| Compound | Case | Method | Remark | Result |
|---|---|---|---|---|
| P diffusion along the coincidence interface of Rh(111) with β-Si3N4(0001) | matched at 25:3 surface cells, rotated by 30°, Si3N4 strained by 2% and 2% | RPBE | the same calculation in r2SCAN missed its lab check; an idealized interface | migration barrier of the pair of substitutional P and a vacancy on Rh sites (along [-101]) 1.67 eV; migration barrier of the pair of substitutional P and a vacancy on Rh sites (along [1-21]) 1.67 eV; migration barrier of the P interstitial or interstitialcy (along [-101]) 0.84 eV; migration barrier of the P interstitial or interstitialcy (along [1-21]) 0.84 eV |
| P diffusion along the coincidence interface of Rh(111) with N-terminated WC-type TaN(0001) | matched at 16:13 surface cells, rotated by 13.9°, TaN strained by 1.5% and 1.5% | RPBE | the same calculation in r2SCAN missed its lab check; an idealized interface | migration barrier of the pair of substitutional P and a vacancy on Rh sites (along [-101]) 1.04 eV; migration barrier of the pair of substitutional P and a vacancy on Rh sites (along [1-21]) 1.04 eV |
| GB diffusion of P in the Σ5 (310)[001] symmetric tilt GB of fcc Rh | - | RPBE | the same calculation in r2SCAN missed its lab check | migration barrier of the pair of substitutional P and a vacancy on Rh sites (along [001]) 1.06 eV; migration barrier of the pair of substitutional P and a vacancy on Rh sites (along [1-30]) 1.06 eV; migration barrier of the P interstitial or interstitialcy (along [001]) 1.30 eV; migration barrier of the P interstitial or interstitialcy (along [1-30]) 1.50 eV |